DFT results

Pt2ScO6 [P-31m] | r²SCAN | N(E_F) including spin-orbit coupling 0.63 per eV per atom | E_coh with spin-orbit coupling 4.94 eV/atom
CuMn₂SnCl₈ (copper manganese tin chloride) [P2/m] | r2SCAN+U | N(E_F) including spin-orbit coupling 0.27 per eV per atom
MgPt6Zn5 [Immm] | r²SCAN | N(E_F) including spin-orbit coupling 0.23 per eV per atom | E_coh with spin-orbit coupling 3.98 eV/atom
AgMn2GeTe4 [I-42m] | r2SCAN+rVV10 | N(E_F) including spin-orbit coupling 0.05 per eV per atom
Ba2AgZn3Bi4 [P-4m2] | r2SCAN+rVV10 | N(E_F) including spin-orbit coupling 0.32 per eV per atom
Ta-W-Mo compound TaW₅Mo₂ [Pbam] | r²SCAN | N(E_F) including spin-orbit coupling 0.38 per eV per atom
Pa-Co-Al compound PaCoAl [P6̄2m] | r²SCAN | N(E_F) including spin-orbit coupling 0.60 per eV per atom
Co-Rh-Ir compound Co₂Rh₉Ir [P4/mmm] | r²SCAN | N(E_F) including spin-orbit coupling 0.97 per eV per atom | E_coh with spin-orbit coupling 5.23 eV/atom